First-principles data

amorphous InGaZnO4, Ga atom (bonded to 4 O at 1.81 to 1.92 Å), defect-free, quenched sample 6; DFT (r2SCAN) (remark: such values missed their lab check; a learned potential made the glass); ⁷¹Ga C_Q 18.9 MHz; η_Q 0.15